Computed values

We ran r2SCAN, with faces that a learned potential relaxed and DFT didn't on YFe4P2 (P42/mnm) and found that its formation energy of a 5 nm particle, from slabs that a learned potential relaxed and DFT didn't is -0.418 eV per atom.